DFT results

Q: What does r2SCAN+rVV10 with HSE06 band edges give for hexagonal zinc sulfide (0001)A [4H polytype]/magnesium germanide (111)?
A: The valence band offset (ZnS relative to Mg2Ge) is -1.87 eV and the conduction band offset (ZnS relative to Mg2Ge) is 1.15 eV.

Q: What does HSE06 give for InGaSb2 (100) [zincblende (110)]/silver indium telluride (110) (remark: not checked against measurements)?
A: The valence band offset (InGaSb2 relative to AgInTe2) is 0.52 eV and the conduction band offset (InGaSb2 relative to AgInTe2) is -0.17 eV.

Q: What does r2SCAN+rVV10 with HSE06 band edges give for KHoS2 (0001)/calcium orthogermanate (101) (remark: 4f levels left out)?
A: The valence band offset (KHoS2 relative to Ca2GeO4) is 1.79 eV and the conduction band offset (KHoS2 relative to Ca2GeO4) is -0.48 eV.

Task: estimate the r2SCAN+rVV10 with HSE06 band edges result for I-42d ZnGeP2(110) on I-42d CuGaSe2(110) (remark: not checked against measurements).
Answer: valence band offset (ZnGeP2 relative to CuGaSe2) -0.03 eV and conduction band offset (ZnGeP2 relative to CuGaSe2) 0.48 eV